First-principles data

Calculations on a neutral Zn vacancy (next to 4 Pd and 4 Zn) in TiPdZn2 (F-43m) (32-atom cell) with MS-B86bl yield a D(E) averaged from about 0.4 eV below to about 0.4 eV above E$_F$ of 0.524 states/eV per atom.
With DFT-r2SCAN, we obtain for vanadium substituting for Si in cubic CaSiO$_3$ perovskite (1 out of 8) a ΔE$_{sub}$ of 0.89 eV.
With DFT-HSE06, we obtain for neutral antisite Sn on the Te sublattice (SnTe) (site 1 of 3) in Pb$_5$SnSe$_3$Te$_3$ (Cm) (supercell of 36 atoms) (remark: doubtful) a calculated widest gap in the density of states around E$_F$ of 0.354 eV.
Calculations on a (0 1 0) slab of La$_5$PAs$_4$ (Immm) (6.1-Å-thick slab) with r2SCAN+D3(BJ)-ATM yield a surface energy γ of 0.74 J/m2.
With r2SCAN+D3(BJ), we obtain for CaBiO3 (R3) a formation enthalpy of -2.07 eV atom⁻¹.
With DFT-PBEsol, we obtain for As substituting for Te (site 1 of 2) in CdZn3S2Te2 (P3m1) (1 in 8) (remark: doubtful: the moment doesn't fit the electron count, so bands are partly filled on this k-mesh) a total spin moment m$_s$ of the cell of 0.550 μ_B and a largest local spin magnetic moment μ$_{spin}$ of 0.079 μ_B.
With r2SCAN+SOC, we obtain for the (110) surface of TiNb2CN2 (I4/mmm) (4.3 Å film) (remark: doubtful) a D(E) averaged from about 0.2 eV below to about 0.2 eV above E$_F$ of 0.504 states/eV per atom.
Calculations on In substituting for Ta in TaAs (I41md) (1 in 18) with MS0 (remark: doubtful: it includes the strain energy of another functional's geometry) yield a ΔE$_{sub}$ of 3.44 eV.
With DFT-PBEsol, we obtain for Cu2CdSiS3Se (Cm) a calculated band gap of 0.88 eV.
Calculations on a (1 1 0) slab of CdHgSeTe (Pmc2$_1$) (7.7-Å-thick slab) with DFT-r2SCAN yield an E$_{vac}$ − E$_{CBM}$ of 4.18 eV.
With HISS+SOC, we obtain for a 2D slab of Bi$_5$SbS$_3$Te$_6$ (Cm) (1 ML) a calculated band gap of 0.57 eV.
With DFT-PBEsol, we obtain for the (100) surface of HfIr8 (I4/mmm) (8.2 Å film) a D(E) averaged from about 0.2 eV below to about 0.2 eV above E$_F$ of 1.336 states/eV per atom.
With DFT (LDA), we obtain for Sc$_3$BiS$_6$ (P2$_1$/m) an electron band mass of 0.97 m_0.
With DFT-PBEsol, we obtain for Ca$_3$Mg$_4$Sc (P4/mmm) a D(E) averaged from about 0.4 eV below to about 0.4 eV above E$_F$ of 0.922 states/eV per atom.
With DFT-r2SCAN, we obtain for Sn substituting for Si (SnSi) in Li$_4$Pt$_3$Si (R32) (1 out of 4) a lattice parameter along the a axis of 7.001 angstrom, a unit-cell parameter c of 16.45 angstrom, a mean distance between the dopant and its 10 nearest neighbours of 2.707 angstrom and a lattice volume change on a per-atom basis of 3.127 %.
Calculations on a (0 0 1) slab of SnGeO$_4$ (C2/m) (7.4-Å-thick slab) with DFT-HSE06 yield a calculated band gap of 4.26 eV.
With DFT-PBEsol, we obtain for a neutral vacant Ag site (VAg) (5-fold site) in La$_2$Ag$_3$InAl$_4$ (P$\bar{4}$m2) (relative to the pure elements, supercell of 30 atoms) a formation enthalpy of 0.86 eV.
With PBEsol+DMFT, we obtain for LiCa$_2$RuO$_6$ (P2$_1$/c) a max. long-lived d moment (PM state) of 0.532 μ_B and a largest equal-time local magnetic moment of any d shell of 1.756 μ_B.
With DFT-r2SCAN, we obtain for Al substituting for Sb (6-fold site) in Sb4Te3 (R-3m) (1 in 16) a ΔE$_{sub}$ of -0.64 eV.
With DD-RSH-CAM, we obtain for B substituting for C in K2NaAg3C6N6 (P-31m) (1 in 12) (remark: doubtful) a calculated widest gap in the density of states around E$_F$ of 3.155 eV.
With DFT-r2SCAN, we obtain for a (1 0 1) slab of CoAu$_5$ (P4/mmm) (11.1-Å-thick slab) a surface energy γ of 1.09 J/m2.
Calculations on O substituting for N in Zr2TiMo3N6 (P312) (1 in 18) with DFT-r2SCAN (remark: doubtful: the cells may differ in a second way, such as a distortion that only some of them made, so their differences needn't come from the stated change) yield a lattice parameter along the a axis of 5.088 angstrom, a unit-cell parameter c of 5.722 angstrom, a mean distance between the dopant and its 6 nearest neighbours of 2.289 angstrom and a lattice volume change on a per-atom basis of 0.609 %.
With vdW-DF3-opt2, we obtain for neutral antisite Se on the Pb sublattice (SePb) in Li$_2$PbGeS$_3$Se (Cm) (relative to the pure elements, supercell of 32 atoms) (remark: doubtful: it includes the strain energy of another functional's geometry) a formation enthalpy of 2.34 eV.
With DFT-HSE06, we obtain for a (1 0 0) slab of YPd$_2$Zn$_4$ (P4$_2$/mnm) (7.3-Å-thick slab) a workfunction of 3.98 eV.